With transition-state theory on HSE06-D3(BJ)//r²SCAN+rVV10, we obtain for the reaction Zn(CH3)2(g) + H* → ZnCH3* + CH4(g) (exchange with a surface group; the molecule's C atom bonds to the surface group's H atom, and the rest of the molecule stays on the surface) at a surface P atom on H-covered 2×2 InP(001) surface (one H adsorbed on each dimer, 1.39 nm² slab cell) (remark: not checked against measurements) a base-10 logarithm of the per-site rate (s⁻¹, per free site) of barrier crossing from the gas at 1 Torr and 400 °C of -1.4, a base-10 logarithm of the per-site rate (s⁻¹, per free site) of barrier crossing from the gas at 1 Torr and 550 °C of -0.7, a base-10 logarithm of the per-site rate (s⁻¹, per free site) of barrier crossing from the gas at 1 Torr and 700 °C of -0.2, a log10 k (s⁻¹) for barrier crossing from the adsorbed state, 400 °C of 4.3, a log10 k (s⁻¹) for barrier crossing from the adsorbed state, 550 °C of 5.8 and a log10 k (s⁻¹) for barrier crossing from the adsorbed state, 700 °C of 6.8.